Calculated properties

formula & space group & system & functional & remark & result \\
\hline
(10-10) hexagonal Zn3Ni2IrZr3 surface & No. 189 & 6.1 Å film & LDA & - & calculated energy band gap 0.0 eV \\
tetragonal Cu3SbTe4 & No. 121 & - & PBEsol & - & DOS within ~0.4 eV of E_F 0.402 states/eV per atom \\
(1 1 0) monoclinic Nb2Ba2O7 surface & No. 12 & 12.4 Å film & PBEsol & - & surface energy γ 0.4 J/m2 \\
Ca5Ag2Cd & Fmmm & Mg substituting for Ag, 1 in 8 & optB88-vdW & - & DOS within ~0.4 eV of E_F 0.764 states/eV per atom \\
monoclinic K2HSBr & No. 11 & - & MACE-MPA-0 (machine-learned potential) & - & enthalpy of formation -1.3 eV atom⁻¹ \\
La3Bi2Te & Immm & (001) surface, 13.8 Å film & PBEsol & - & work function φ 3.5 eV \\
orthorhombic GaAl3Li2Sc4 & No. 38 & - & HSE06 & - & DOS within ~0.4 eV of E_F 0.561 states/eV per atom; ΔH_mix relative to Sc2LiGa2 (P4/mbm) and Sc2LiAl2 (P4/mbm) 0.763 meV per atom \\
PbMg2S3 & - & film with its surfaces parallel to the (11-20) planes, about 8 Å thick (on the ordered crystal's own axes), with Sn for the outermost Pb & optB86b-vdW & - & calculated energy band gap 1.6 eV \\
(0 0 1) clinopyroxene FeNaGe2O6 surface & - & 10.5 Å film & r2SCAN+rVV10 & not the ground state & VBM depth below vacuum 6.7 eV \\
(1 0 0) monoclinic HgCd4O5 surface & No. 12 & 4.8 Å film & r²SCAN & - & electron affinity χ 4.3 eV \\
ScZr2Zn3 & P4/mmm & (110) surface, 9.3 Å film & vdW-DF & doubtful: it includes the strain energy of another functional's geometry & surface energy γ 1.6 J/m2 \\
orthorhombic barium metatitanate & No. 38 & Ni incorporated on the Ti sublattice, 1 in 8 & r2SCAN0 & - & calculated energy gap between occupied and unoccupied states 2.961 eV \\
(1 0 1) tetragonal Zn4Ni2Y surface & No. 139 & 11.7 Å film & PET-OMat-S (machine-learned potential) & - & surface energy γ 1.4 J/m2 \\
Fe11Co5 & P4/mmm & neutral Co vacancy (site 2 of 3), 32-atom cell & PBEsol & - & DOS within ~0.4 eV of E_F 0.710 states/eV per atom; spin polarisation near the Fermi level -5.28 %; net μ_spin per cell 70.46 Bohr magnetons; largest local magnetic moment (spin contribution) 2.693 Bohr magnetons \\
orthorhombic InSc3Y2N6 & No. 25 & neutral Y monovacancy (site 1 of 2), 24-atom cell & HSE06 & - & calculated largest energy gap near the Fermi level 0.947 eV; calculated energy gap between occupied and unoccupied states 0.000 eV; net μ_spin per cell 3 Bohr magnetons; largest local magnetic moment (spin contribution) 0.407 Bohr magnetons \\
(1 1 0) tetragonal MnTaTi2 surface & No. 123 & 8.4 Å film & rev-vdW-DF2 & - & DOS within ~0.2 eV of E_F 1.031 states/eV per atom \\
trigonal Al3CuNiPdY3 & No. 143 & - & r2SCAN+rVV10 & - & DOS within ~0.4 eV of E_F 0.648 states/eV per atom \\
MnCo4Ge6 & I-42m & (001) surface, 8.5 Å film & PBEsol & - & average distance from each atom to its closest neighbor 2.326 Å; film thickness (nucleus to nucleus) 8.094 Å; minimum nearest-neighbour distance 2.240 Å \\
(1 0 1) tetragonal Al8Si surface & No. 139 & 14.4 Å film & HSE06 & doubtful & DOS within ~0.2 eV of E_F 0.398 states/eV per atom \\
(0 1 0) monoclinic La2C2O surface & No. 15 & 8.6 Å film & TM & doubtful: it includes the strain energy of another functional's geometry & surface energy γ 0.9 J/m2 \\
orthorhombic NiVSi & No. 62 & - & r²SCAN & - & DOS within ~0.4 eV of E_F 0.724 states/eV per atom \\
cubic AlCuIrTi & No. 216 & Ni incorporated on the Ir sublattice, 1 in 8 & r²SCAN & - & lattice parameter a 6.043 Å; mean dopant–neighbour distance over the 8 closest atoms 2.573 Å; per-atom volume change ΔV/V_0 -0.859 % \\
hexagonal Nb3Ta4N7 & No. 187 & - & MACE-MPA-0 (machine-learned potential) & - & Voigt–Reuss–Hill shear modulus 173.3 GPa; isotropic Young's modulus in the Voigt–Reuss–Hill (VRH) scheme 454.6 GPa; C11 672.6 GPa; C12 278.7 GPa; C13 232.7 GPa; C33 788.0 GPa \\
AlGaS3 & - & neutral Ga-on-Al antisite in a sheet, 20-atom cell, from the pure elements & r²SCAN & - & formation energy E_f 1.4 eV \\